Zr2Sn3Se10 (C2/m) by r2SCAN+D3(BJ) (remark: doubtful: the gap is so narrow that the bands may be crossed or inverted) -> calculated band gap Eg 0.1 eV
Rh2Cu3Al5 (Cm) by DFT-PBE -> near-Fermi-level density of states (DOS, window half-width ≈ 0.2 eV) 0.345 states/eV per atom
zinc-blende cuprous chloride(110), d_slab = 9.6 Å by optB86b-vdW -> E_vac − E_CBM 4.3 eV
tungsten telluride, 2D form by DFT-PBE -> E_vac − E_CBM 3.5 eV
ordered Ta0.5Nb0.5Al3(010) (C2/m), d_slab = 9.6 Å by DFT-PBEsol -> specific surface energy 2.2 J/m²
body-centered cubic metallic lithium(110), d_slab = 9.7 Å by DFT (r2SCAN) -> work function 3.3 eV; vs experiment: Li (bcc, Im-3m): work function = 2.9 eV (polycrystal, field emission)
ordered GaS0.5Se0.5 (P-6m2) by TASK -> calculated band gap Eg 2.2 eV
Na4OBr2 (I4/mmm) by HSE06@PBE -> calculated band gap Eg 3.8 eV